[rev-vdW-DF2] AlClI3* → AlI3* + Cl* on the Al-terminated NiAl(100) surface: r(Al···Cl) of the scissile bond in the transition structure = 3.58 Å, magnitude of the imaginary vibrational wavenumber at the saddle point, slab kept rigid = 39 cm-1, q_Bader(ads) at the TS = -2.42 e, ZPE difference between transition state and initial state = -0.01 eV